DFT (PBEsol) run on MgLaPd2Zn (I-4m2) finished: density of states within about 0.4 eV of the Fermi energy = 0.494 states/eV per atom
OFR2 run on TaSnS2Se2 (P-3m1), nitrogen dopant on a sulfur site, site fraction 1/8 finished: density of states within about 0.4 eV of the Fermi energy = 0.369 states/eV per atom
DFT (PBEsol) run on Sc4Hf4BiAs3 (I4mm) finished: density of states within about 0.4 eV of the Fermi energy = 0.772 states/eV per atom, energy relative to the composition-weighted average of ScHfBi and ScHfAs in their P4/nmm forms = 30.74 meV/atom
optB88-vdW run on Mg6Rh2Pd (P-3m1) finished: density of states within about 0.4 eV of the Fermi energy = 0.350 states/eV per atom
DFT-LDA run on Zr8Rh (I4/mmm) finished: density of states within about 0.4 eV of the Fermi energy = 1.453 states/eV per atom
DFT (PBEsol) run on Hf3Rh2Al3 (P-62m), germanium dopant on an aluminum site, site fraction 1/9 finished: density of states within about 0.4 eV of the Fermi energy = 0.470 states/eV per atom
rev-vdW-DF2 run on Zr5RuSb3 (P63/mcm), silicon dopant on an antimony site, site fraction 1/12 finished: density of states within about 0.4 eV of the Fermi energy = 0.694 states/eV per atom
HSEsol run on Ti2InN (R-3m), gallium dopant on an indium site, site fraction 1/7 finished: density of states within about 0.4 eV of the Fermi energy = 0.344 states/eV per atom
DFT (PBEsol) run on Sn5Ge8C (Cm), indium dopant on a tin site (site 5 of 5), site fraction 1/15 finished: density of states within about 0.4 eV of the Fermi energy = 0.130 states/eV per atom
GFN1-xTB (tight binding) run on Nb3S4 (P-3m1), molybdenum dopant on a niobium site (site 1 of 2), site fraction 1/12 finished: density of states within about 0.4 eV of the Fermi energy = 1.013 states/eV per atom
DFT (r2SCAN) run on A15 Nb3Ge (Pm-3n), Mg substituting for Nb, 8.33% Mg finished: density of states within about 0.4 eV of the Fermi energy = 0.775 states/eV per atom
optB86b-vdW run on Pt2Si (P31m), Sn substituting for Pt (11-fold site), 1 in 18 finished: density of states within about 0.4 eV of the Fermi energy = 0.248 states/eV per atom
DFT (PBEsol) run on ordered SrMg0.5Zn0.5 (P4/mmm) finished: density of states within about 0.4 eV of the Fermi energy = 0.783 states/eV per atom, modulus of rigidity (Hill average) = 14.63 GPa, isotropic Young's modulus in the Voigt–Reuss–Hill (VRH) scheme = 36.45 GPa, elastic tensor component C11 = 39.18 GPa, elastic tensor component C12 = 15.20 GPa, elastic tensor component C13 = 19.27 GPa
optB88-vdW run on MgIn2P2 (P63/mmc), As substituting for P, 1 in 16 finished: density of states within about 0.4 eV of the Fermi energy = 0.098 states/eV per atom
HISS run on Co2AlSi2 (P-3m1), niobium dopant on an aluminum site, site fraction 1/6 finished: density of states within about 0.4 eV of the Fermi energy = 0.166 states/eV per atom
DFT (r2SCAN) run on RbEuS2 (R-3m), chlorine dopant on a sulfur site, site fraction 1/14 finished: density of states within about 0.4 eV of the Fermi energy = 0.540 states/eV per atom, spin polarization near E_F = 96.25 %, total spin moment m_s of the cell = 43 μB, maximum local spin moment = 6.409 μB